First-principles data

| crystal | symmetry | method | remark | result | observed |
|---|---|---|---|---|---|
| CF7N | Cm | r2SCAN+rVV10 | - | net magnetic moment μ 0.00 μB per atom | - |
| alpha-thorium disilicide(1 1 2) | - | r2SCAN | - | E_vac − EF 3.82 eV | - |
| Mn2NRu6 | P-3m1 | r2SCAN | - | energy of the lowest non-ferromagnetic order relative to the ferromagnetic state -171 meV per magnetic atom | - |
| pyrite-type NiSe2 | Pa-3 | r2SCAN | - | volumetric mass density 6.55 g/cc; energy above the convex hull of competing phases -36 meV/atom; atomisation energy per atom 3.56 eV per atom | density = 6.7948 g/cm³ (300 K) |
| AlC2LiN4 | Pbcn | B3LYP | - | calculated direct gap Eg^dir 5.30 eV; volumetric mass density 2.33 g/cc; energy above the convex hull of competing phases 64 meV/atom | - |
| BaS4SnZn | Ama2 | r2SCAN+rVV10 | without LO-TO splitting | highest optical phonon frequency at Γ 391 1/cm | - |
| C3NbTa5 | P31m | r2SCAN | - | E_f -0.68 eV per atom | - |
| S4Sn3 | Pm-3m | r2SCAN | - | V/N 23.7 A^3/atom | - |
| BST 50/50 | P4/mmm | G0W0@r2SCAN | - | calculated minimum direct gap minus fundamental gap from G0W0, excluding exciton binding 0.22 eV | - |
| Zn4Sn3O10 | P-421m | r2SCAN | - | calculated direct gap Eg^dir 0.93 eV | - |
| CuGaGeP4Si(1 2 1) | I-4 | r2SCAN | - | surface formation energy 1.06 J/m2 | - |
| B2Cs2O9ReSc | C2221 | r2SCAN | - | volumetric mass density 4.01 g/cc; atomisation energy per atom 5.90 eV per atom | - |